DFT results

formula, case, functional, remark, "EB(Mo 3d5/2) (EF = 0, calibrated to one experimental line) [eV]", Mo 3d5/2 BE shift from the substrate signal [eV]
"Mo(110), with half a layer of O in threefold hollows (2×1)", "surface Mo atom (bonded to O and 10 Mo, and to O and C of the adsorbate; 1.2 Å below the adsorbate-free surface's top heavy atom; one of 2 alike) beside intact adsorbed CoCp(CO)2, coverage 0.89 per nm²", PBEsol ΔSCF on r2SCAN+rVV10 geometries, "its lab check passed, but had no case like this", 228.14, 0.24